Calculated properties

When anatase TiO2:La,Cl (2 La replacing Ti, 2 Cl replacing O, 8-formula-unit cell) (lowest-energy configuration found, relaxed to zero stress, space group P-1, parent anatase axes with a ≤ b) is calculated with PBEsol on r²SCAN+rVV10 geometries (remark: this method missed its lab check; the anatase cell is probably only metastable; the anatase cell is partly reconstructed), the optical dielectric constant along the a axis is 5.23, the relative permittivity at optical frequencies for E ∥ b is 4.98 and the ε∞ (E ∥ c) is 5.11.